First-principles data

| Compound | System | Theory | Remark | Franck-Condon photoionization energy for hole release from charge +1 [eV] |
|---|---|---|---|---|
| monoclinic HfO<sub>2</sub> | B-for-Hf substitution, total magnetization (μB): 2 for q = +1, 1 for q = 0 | HISS | it has rearranged away from the named sites; the same atoms are lower as another defect; the host also self-traps holes; such values missed their lab check | 2.49 |